Calculated properties

Task: estimate the LAK on r2SCAN geometries result for an O atom (bonded to 2 Ga and 1 Zn; 2.91 Å from the defect) at interstitial H (charge +1; as a hydroxyl; nearest metals Zn at 2.5 Å, Zn at 2.5 Å, In at 2.7 Å, Ga at 2.9 Å and Zn at 3.0 Å) in amorphous InGaZnO_x (In/Ga/Zn molar ratio 1/3/6) (remark: such values missed their lab check; a learned potential made the glass; the structure isn't a minimum in HSE06).
Answer: electric quadrupole coupling constant C_Q of the O-17 nucleus -4.36 MHz

Q: What does PBE0-D3(BJ)//ωB97X-D3(BJ) give for dissociative electron attachment to gas-phase Fe(CO)4(PH3) producing Fe(CO)4⁻ and PH3 (remark: not checked against measurements; the double hybrid and the other functionals disagree)?
A: The thermodynamic threshold energy at 0 K is -0.87 eV.

Task: estimate the PBE0-D3(BJ)/SMD//B3LYP-D4 result for the aqueous cleavage of the In-N bond of [In(OH)3-NH2]⁻ (a cluster model of InN in an alkali) by water (3 further explicit waters, in pure water, hydrolysis) (remark: this method missed its lab check; the metal has fewer neighbors than in many solids, so may react far more easily than its film; the metal may hold too few waters; ωB97M-V's barriers on metals are below measured ones).
Answer: maximum Gibbs energy rise from the reactants or any minimum to a later transition state at 25 °C 25.7 kJ/mol and log10 of the pseudo-first-order Eyring rate constant per bond in s⁻¹ at 25 °C in pure water 8.3

Task: estimate the DFT-PBEsol result for polar orthorhombic (Pca21) HfO2 with Gd on 6.25% of the cation sites and compensating vacancies on 1.56% of the O sites ((001) film at +3% biaxial strain, one quasi-random Hf30Gd2O63 cell, single domain, axis 1 the long one and 3 along the polarization as counted from fluorite) (remark: not checked against measurements).
Answer: C44 75 GPa, C55 33 GPa and C66 80 GPa

Task: estimate the harmonic transition-state theory on optB88-vdW//rev-vdW-DF2 result for the elementary step SiH2I* + * → SiH2* + I* on tetragonal MoSi2(112) with Si termination (remark: the same calculation in rev-vdW-DF2 missed its lab check on barriers).
Answer: decadic logarithm of the forward rate coefficient in s⁻¹ at 200 °C 8.1, decadic logarithm of the forward rate coefficient in s⁻¹ at 300 °C 8.8, decadic logarithm of the forward rate coefficient in s⁻¹ at 400 °C 9.3 and log10 of the reverse rate constant in s⁻¹ at 300 °C, per site at unit coverages 5.2

Task: estimate the rev-vdW-DF2 result for H(ads) on Rh(111) precovered with acac (C5H7O2) at 1.9 ligands/nm² (1.57 nm² cell, acac: acetylacetonate) (remark: this method missed its lab check on clean surfaces; the clean surface's cell may differ in width).
Answer: ΔΔE_ads vs. clean surface (positive = weaker binding) 0.10 eV

Q: What does optB88-vdW//rev-vdW-DF2 give for Al(CH3)3(ads) → Al(CH3)2(ads) + CH3(ads) on Al3Ti(110) with Al termination (remark: this method puts whole depositions too far uphill)?
A: The energy of reaction with all species adsorbed separately is -0.13 eV.

Q: What does rev-vdW-DF2 on r2SCAN+rVV10 geometries give for the reaction Ti-O + NH3 → Ti-NH2 + H-O of one molecule with one Ti-O bond in a-TiO2 (at one 1.92 Å bond picked as typical, with the attacked Ti bonded to 6 O, and the leaving O to 3 Ti at angles of 97° and 155° to the bond) (remark: barely checked against measurements; a learned potential made the glass; other bonds change too; probably about 0.2 eV too low, to judge by coupled cluster on molecules; the search is unsure in glasses with a metal; the attacked bond doesn't fully break)?
A: The E(TS) − E(free molecule) − E(empty glass) is 2.22 eV and the transition-state energy above the molecule's lowest state beside the bond is 0.58 eV.

Q: What does DFT-r2SCAN give for oxygen vacancy in amorphous In–Ga–Zn–O (In:Ga:Zn = 1:4:1) (mean over O sites bonded to 2 In + 1 Ga) (remark: a learned potential made the glass; not checked against measurements)?
A: The relative energy with respect to the average oxygen site, charge +2 is 0.00 eV.

Q: What does RPBE ΔSCF on r2SCAN+rVV10 geometries give for a W atom (bonded to 5 Cl, and to Al of the surface) of intact adsorbed WCl5 on clean RuAl(110) (coverage 1.00 per nm²) (remark: its lab check passed, but had no case like this; its calibration, in a metal, may not carry over; at best metastable, as a reacted form is lower; about the mean of a spin-split line; less sure for a transition metal in a compound)?
A: The tungsten 4f7/2 electron binding energy below the Fermi level after calibration against a single experimental peak is 32.13 eV.

Task: estimate the DFT-r2SCAN result for a freestanding 1.52-nm-diameter nanowire oriented along the [100] direction of Nb (space group Im-3m) (33 atoms per repeat) (remark: magnetic here, unlike the bulk, perhaps spuriously; functionals differ widely on its moments; its moments gain little, and may vanish with more k-points).
Answer: largest local magnetic moment on any atom 0.26 μB, minimum atomic magnetic moment m_min (negative when opposite to the largest moment) -0.03 μB and Σμ_i over all atoms in the 33-atom cell 0.68 μB

Q: What does DFT-r2SCAN give for Mo2RuB2 (space group Pnnm) (axes c < a < b)?
A: The a-axis lattice constant is 7.475 Å, the lattice parameter b is 9.576 Å and the c lattice constant is 3.078 Å.

Q: What does r2SCAN+rVV10 give for the reaction Si-C + H2O → Si-OH + H-C of one molecule with one Si-C bond in a-SiCN:H with 39 at.% H (modeled as Si36N22C28H54) (at one 1.89 Å bond picked for a low product, with the attacked Si bonded to 1 H, 1 N and 2 C, and the leaving C to 1 H and 3 Si at angles of 90°, 110° and 146° to the bond, in the product) (remark: the glass is a bond-switching model)?
A: The partial charge of the attacked silicon from Bader analysis is 2.95 e, the atoms-in-molecules (AIM) net charge of the leaving carbon is -1.44 e, the Bader charge q of the O from the incoming molecule is -1.45 e and the Bader charge on the transferred H atom is 0.00 e.

Task: estimate the HSE06 on r2SCAN+rVV10 geometries result for polar o-Hf0.5Zr0.5O2 with 9.38% of the cations replaced by Ti (stress-free, one quasi-random Zr15Hf14Ti3O64 cell, lowest unconstrained path found for polarization reversal in 32 formula units) (remark: not checked against measurements; may be too low; the saddle is unconfirmed).
Answer: ferroelectric switching energy barrier 25.7 meV per formula unit

Task: estimate the rev-vdW-DF2 result for the reaction Ru(cyclo[C(CHCH3)CHCHCHCH])* → Ru* + cyclo[C(CHCH3)CHCHCHCH]* on Ru/Si-terminated CsCl-type RuSi(110) (remark: this method puts whole depositions too far uphill).
Answer: energy of reaction with all species adsorbed separately 1.42 eV

Q: What does ωB97X-D3(BJ) give for gaseous Ti(NEt2) (name: (diethylamido)titanium) (remark: a ground state's spin is unsure)?
A: The titanium–nitrogen distance is 1.939 Å.